Calculated properties

Crystal; Space group; System; Functional; ρ0λ within the basal plane [10⁻¹⁶ Ω m²]; ρλ product along [001] [10⁻¹⁶ Ω m²]; Strain energy Es [meV/atom]; Average of the two in-plane principal stresses (tension taken as positive) [GPa]
rock salt columbium carbide; Fm-3m; +2% biaxial strain parallel to (001); PBE; 7.397; 7.257; 19.16; 13.16
alpha-diplatinum silicide; -; +1% biaxial strain parallel to (001); r²SCAN; 16.89; 6.314; 3.467; 3.363